First-principles data

formula & space group & case & method & remark & result \\
\hline
magnesium tin nitride (MgSnN$_{2}$) & I$\bar{4}$2d, no. 122 & substitutional antimony impurity at the tin site ($\mathrm{Sb_{Sn}}$) & HSE06 & - & (+1/0) charge transition level above the VBM 2.15 eV; (+1/0) charge transition level below the CBM 0.03 eV \\
polar orthorhombic zirconium dioxide & - & substitutional sodium impurity at the zirconium site ($\mathrm{Na_{Zr}}$) & r2SCAN with HSE06 band edges & further charges may be stable & number of unpaired electrons (q = 0) 1; number of unpaired electrons (q = -1) 0.00; number of unpaired electrons (q = -3) 0.00 \\
Y2IrPtSi4 & Amm2 & (100) surface, ending in YIrSi2 over YPtSi2 and, on the other side, ending in YPtSi2 over YIrSi2 & r2SCAN & - & average surface energy 1.35 J/m²; mean direction-averaged surface stress (tensile positive) 1.9 N/m \\
CdI2-type hafnium disulfide & - & Hf–S exchange defect, charge: 0 & r2SCAN+rVV10 & ends as another defect, in which an exchanged atom lies far from the site that it was given & energy required to interchange two atoms on nearby lattice sites 10.07 eV \\
La$_{5}$Sn$_{3}$O(100) surface & I4/mcm, no. 140 & La$_{2}$Sn termination above LaSnO & r2SCAN & - & surface energy σ 0.83 J/m² \\
W$_{0.5}$Mo$_{0.5}$Se$_{2}$ & P6$_{3}$/mmc, no. 194 & disordered solid solution & r2SCAN+rVV10 & - & mean nearest-neighbor Mo–Se bond distance 2.53 Å; mean nearest-neighbor W–Se bond distance 2.53 Å \\
calcium-ferrite-type CaGa2O4 & Pnma & neutral O vacancy, site 4c at 0.08 0.25 0.57, O-rich & r2SCAN & - & defect formation energy 5.67 eV \\
GaCrTaO6 & P42nm & (110) surface, ending in 3 O over Ga2Cr2Ta2O6 & r2SCAN & - & directionally averaged tensile surface stress 1.3 N/m \\
InSiO$_{3}$ & P$\bar{3}$1m, no. 162 & hydrogen in an interstitial position ($\mathrm{H_{i}}$) & r2SCAN with HSE06 band edges & - & (+1/-1) charge transition level above the VBM 3.14 eV; (+1/-1) charge transition level below the CBM 1.21 eV \\
BaZnPF & P4/nmm, no. 129 & neutral barium vacancy defect ($\mathrm{v_{Ba}}$), under barium-rich conditions & r2SCAN & - & formation energy before geometry optimization 6.65 eV; change in total magnetic moment 0.0 μB \\
ScZrNi4Al2 & P-6m2 & (10-11) surface, ending in Sc over Ni & r2SCAN & - & work function φ 3.40 eV \\
ScGeSbO$_{6}$ & P4$_{2}$nm, no. 102 & substitutional silicon impurity at the antimony site ($\mathrm{Si_{Sb}}$) & HSE06 & further charges may be stable & (0/-1) charge transition level above the VBM 0.87 eV; (0/-1) charge transition level below the CBM 2.92 eV \\
wurtzite GaN & P63mc & Si on Ga's site next to interstitial F & HSE06 & Si_Ga–F_i(+2) can rearrange into a lower defect & total spin moment for q = +2 0 μB \\
GdCd2 & P6/mmm & (0001) surface, ending in half a plane of Gd over 2 Cd & r2SCAN & - & local moment on the gadolinium atoms nearest the surface 7.44 μB \\
tetragonal zircon BiVO4 & I41/amd & V on Bi's site & HSE06 & - & (+2/+1) charge transition level above the VBM 1.00 eV; (+2/+1) charge transition level below the CBM 2.74 eV; (+1/0) charge transition level above the VBM 1.65 eV; (+1/0) charge transition level below the CBM 2.09 eV; (0/-1) charge transition level above the VBM 2.94 eV; (0/-1) charge transition level below the CBM 0.80 eV \\
YSc(101) surface & Pmma, no. 51 & Y termination above Y & r2SCAN & - & work function φ 3.05 eV \\
HgCd2Te2Se & Cmc21 & Cd vacancy & HSE06 & further charges may be stable & (+2/0) charge transition level above the VBM 0.23 eV; (+2/0) charge transition level below the CBM 0.78 eV; (0/-2) charge transition level above the VBM 0.60 eV; (0/-2) charge transition level below the CBM 0.41 eV \\
La2O3 & P-3m1 & C migration by the vacancy mechanism, hexagonal, on O's site, paired with a vacancy of O, charge 0 & HSE06 & - & ΔE$_{m}$ for migration in the (0 0 1) plane 0.95 eV; energy of the highest-lying transition state in which the impurity atom moves 1.10 eV \\
YInTe$_{3}$ & Ama2, no. 40 & - & r2SCAN+rVV10 & - & calculated band gap of the monolayer 1.23 eV; calculated minimum vertical band gap of the free-standing layer 1.24 eV; calculated E$_{g}$ (monolayer, with SOC) 1.03 eV \\
MgCdSe$_{2}$(11$\bar{2}$0) surface & R3m, no. 160 & MgCdSe$_{2}$ termination above MgCdSe$_{2}$, from the bulk band edges & r2SCAN+rVV10 & - & ionization potential 6.13 eV \\
orthorhombic silver aluminate & - & silver vacancy defect ($\mathrm{v_{Ag}}$), chemical potentials set by the host's decomposition products & r2SCAN with HSE06 band edges & further charges may be stable & formation energy for E$_{F}$ in the middle of the band gap 1.04 eV \\
ThIrAl(11$\bar{2}$0) surface & P$\bar{6}$2m, no. 189 & Al termination above 2 Th & r2SCAN & - & work function φ 2.82 eV \\
Mg$_{2}$RuO$_{4}$(100) surface & P4$_{1}$22, no. 91 & a half layer of O termination above 2 Mg & r2SCAN & - & average surface energy 1.75 J/m²; position of filled surface states above the valence band edge 0.23 eV; mean direction-averaged surface stress (tensile positive) 0.6 N/m \\
Mn$_{3}$Ni$_{0.25}$Cu$_{0.75}$N & Pm$\bar{3}$m, no. 221 & disordered solid solution & r2SCAN & - & mean nearest-neighbor Mn–Ni bond distance 2.74 Å; mean nearest-neighbor Mn–Cu bond distance 2.78 Å \\
pyrite-type zinc peroxide & - & substitutional chlorine impurity at the oxygen site ($\mathrm{Cl_{O}}$) & HSE06 & - & (+1/0) charge transition level above the VBM 1.01 eV; (+1/0) charge transition level below the CBM 3.46 eV; (0/-1) charge transition level above the VBM 1.52 eV; (0/-1) charge transition level below the CBM 2.95 eV \\
V$_{2}$Te$_{9}$(11$\bar{1}$) surface & C2/c, no. 15 & Te termination above Te and Te, from the bulk band edges & r2SCAN+rVV10 & - & electron affinity 4.22 eV \\
Heusler Cu$_{2}$ZrAl & Fm$\bar{3}$m, no. 225 & neutral copper vacancy defect ($\mathrm{v_{Cu}}$), under copper-rich conditions & r2SCAN & - & formation energy before geometry optimization 0.82 eV; change in total magnetic moment 0.0 μB \\
CaCu5-type YbNi$_{5}$(10$\bar{1}$1) surface & - & a half layer of Ni termination above Ni and YbNi$_{2}$ & r2SCAN & - & Δz of surface Ni (positive away from the slab center) -0.12 Å \\
pyrite-type MgSe$_{2}$ & Pa$\bar{3}$, no. 205 & hydrogen in an interstitial position ($\mathrm{H_{i}}$), in the growth environment that most promotes this defect & r2SCAN with HSE06 band edges & further charges may be stable & formation energy for E$_{F}$ in the middle of the band gap 1.75 eV \\
Ba$_{2}$TiSnO$_{6}$ & Fm$\bar{3}$m, no. 225 & titanium vacancy defect ($\mathrm{v_{Ti}}$) & HSE06 & - & (+1/0) charge transition level above the VBM 1.17 eV; (+1/0) charge transition level below the CBM 3.31 eV; (0/-4) charge transition level above the VBM 1.47 eV; (0/-4) charge transition level below the CBM 3.01 eV \\
La2MoO6 & I41/acd & Cl on O's site, site 16e at 0.24 0 0.25, in the growth that favours it most & r2SCAN with HSE06 band edges & further charges may be stable & formation energy at the VBM for charge state +1 -0.80 eV \\
Cr$_{1.5}$Ti$_{0.5}$GeC & P6$_{3}$/mmc, no. 194 & disordered solid solution & r2SCAN & - & mean nearest-neighbor Ti–C bond distance 2.11 Å; mean nearest-neighbor Cr–C bond distance 2.03 Å \\